First-principles data

Ba2YInO5 [Cmc21], at 300 K by DFT-r2SCAN -> 50% thermal conductivity accumulation frequency at 100 nm grain size 75 cm^-1, 90% thermal conductivity accumulation frequency at 100 nm grain size 205 cm^-1
Ba2MgSbAs [Cmc21, #36] by DFT-r2SCAN (remark: signs depend on the cell's orientation) -> nonlinear optical coefficient d32 -17.0 pm/V, nonlinear optical coefficient d33 8.75 pm/V, nonlinear optical coefficient d31 1.32 pm/V
wurtzite BeTe, at 300 K by DFT-r2SCAN -> 50% thermal conductivity accumulation frequency at 100 nm grain size 97 cm^-1, 90% thermal conductivity accumulation frequency at 100 nm grain size 134 cm^-1
CaBiO3 [P21/c, #14], valence-band holes by HSE06+SOC -> peak τ-scaled power factor σS²/τ at 300 K 15 ×10¹⁰ W/(m K² s), peak τ-scaled power factor σS²/τ at 600 K 29 ×10¹⁰ W/(m K² s), peak τ-scaled power factor σS²/τ at 900 K 40 ×10¹⁰ W/(m K² s)
CaAl6(SO4)4(OH)12 [R-3m] by r2SCAN+rVV10 -> average phonon frequency of the Ca atoms 146 cm^-1, average phonon frequency of the Al atoms 426 cm^-1, average phonon frequency of the H atoms 1710 cm^-1, average phonon frequency of the S atoms 703 cm^-1, average phonon frequency of the O atoms 527 cm^-1
SbO2 [Pna21, #33], mobile electrons by r2SCAN+SOC -> Seebeck coefficient at 900 K and a carrier concentration of 1e+18 cm⁻³ -657 μV K⁻¹, Seebeck coefficient at 900 K and a carrier concentration of 1e+19 cm⁻³ -459 μV K⁻¹, Seebeck coefficient at 900 K and a carrier concentration of 1e+20 cm⁻³ -264 μV K⁻¹, Seebeck coefficient at 900 K and a carrier concentration of 1e+21 cm⁻³ -92 μV K⁻¹
ZnTeO4 [C2/c, #15], at 600 K by DFT-r2SCAN -> 50% thermal conductivity accumulation frequency 54 cm^-1, 90% thermal conductivity accumulation frequency 230 cm^-1
Zn(BF4)2 [C2/c] by r2SCAN+rVV10 -> rms vibrational amplitude of zinc along a single axis at T = 0 K 0.054 Å, rms vibrational amplitude of boron along a single axis at T = 0 K 0.062 Å, rms vibrational amplitude of fluorine along a single axis at T = 0 K 0.071 Å
Ba2P2Se6 [P21/c, #14] by r2SCAN+rVV10 -> rms vibrational amplitude of barium along a single axis at T = 0 K 0.044 Å, rms vibrational amplitude of phosphorus along a single axis at T = 0 K 0.047 Å, rms vibrational amplitude of selenium along a single axis at T = 0 K 0.048 Å
LaWBO6 [P21, #4], valence-band holes by r2SCAN+SOC -> peak τ-scaled power factor σS²/τ at 300 K 19 ×10¹⁰ W/(m K² s), peak τ-scaled power factor σS²/τ at 600 K 35 ×10¹⁰ W/(m K² s), peak τ-scaled power factor σS²/τ at 900 K 41 ×10¹⁰ W/(m K² s)
Ruddlesden-Popper Sr3Fe2O7 by r2SCAN+U -> rms vibrational amplitude of strontium along a single axis at T = 298 K 0.074 Å, rms vibrational amplitude of iron along a single axis at T = 298 K 0.056 Å, rms vibrational amplitude of oxygen along a single axis at T = 298 K 0.085 Å
AuIrS2 [P63/mmc, #194] by DFT-HSE06 -> electronic dielectric constant 9.22, refractive index n 3.04, birefringence Δn 0.067, sub-gap reflectivity R 0.255, αe 13.4 Å³ per formula unit